We ran PBE on the (10-10) surface of K2TiF6 (P-3m1) (15.1 Å film) and found that its ionization energy is 7.39 eV.